Calculated properties

r²SCAN+rVV10 run on Fm-3m NbN(100) on Cc Cu2GeSe3(010) finished: minimum interfacial distance = 2.66 Å, potential step due to the interface dipole = -1.85 eV